Computed values

Crystal; Symmetry; Case; Functional; Remark; Result
orthorhombic ordered Ge1.5Si1.5N4; Imm2, no. 44; +2.25% biaxial strain in the (100) plane; HSE06@PBE; -; theoretical lowest direct band-gap energy E_dir 3.344 eV
Ta3Mo3C4; P3m1; -; DFT (LDA); doubtful: it includes the strain energy of another functional's geometry; ΔH_f -0.33 eV/atom
trigonal GaB5N4As2; P3m1, no. 156; at 4 GPa; GFN1-xTB (tight binding); -; mean atomic volume 10.2 Å³ per atom
tetragonal HfZrCu6B; P4mm, no. 99; -; vdW-DF-cx; doubtful: it includes the strain energy of another functional's geometry; ΔH_f -0.01 eV/atom
orthorhombic LiLaPbP2; Pmmm, no. 47; -; PET-OMat-S (machine-learned potential); -; "G_H 18.19 GPa; Young's modulus (Voigt–Reuss–Hill average) 49.32 GPa"
rhombohedral SnHgS2; R-3m, no. 166; -; MACE-MPA-0 (machine-learned potential); -; mean atomic volume 23.0 Å³ per atom
In2GaAl2Sb5; Cm; -; SCAN; -; theoretical VBM–CBM gap 0.50 eV
BaMgOS; R3m; -; DFT-PBEsol; -; electron band mass 0.31 m_0
orthorhombic Ag5CuSn2; Immm, no. 71; -; DFT (r2SCAN); doubtful: it includes the strain energy of another functional's geometry; ΔH_f 0.14 eV/atom
antiperovskite La3AlC; -; +3% biaxial strain in the (001) plane, other dimensions held; DFT (r2SCAN); -; density of states N(E) averaged over approximately E_F ± 0.2 eV 0.583 states/eV per atom
tetragonal BaCu2As2; I4/mmm, no. 139; -; PET-OMat-S (machine-learned potential); -; mean atomic volume 21.0 Å³ per atom
monoclinic ordered Y3Sc0.5In0.5N4; C2/m, no. 12; -; DFT-PBEsol; -; direction-averaged hole mass m_h (harmonic mean) 0.528 m_0
rhombohedral germanium telluride; -; +0.8% biaxial strain in the (11-20) plane; DFT (r2SCAN); -; "elastic strain energy 0.642 meV atom⁻¹; average in-plane normal stress (+ tensile, − compressive) 0.566 GPa"
MgHfTa2O8; P2; -; hybrid DFT (HSE06); -; theoretical VBM–CBM gap 5.62 eV
PtVSi; P63/mmc; +0.75% biaxial strain in the (0001) plane; CHGNet 0.3.0 (machine-learned potential); -; "elastic strain energy 0.408 meV atom⁻¹; average in-plane normal stress (+ tensile, − compressive) 0.628 GPa"
trigonal Hf2ZrS6; P-3m1, no. 164; +1.5% shear strain between [11-20] and [1-100]; CHGNet 0.3.0+D3(BJ) (machine-learned potential); -; "elastic strain energy 0.353 meV atom⁻¹; shear stress 0.362 GPa"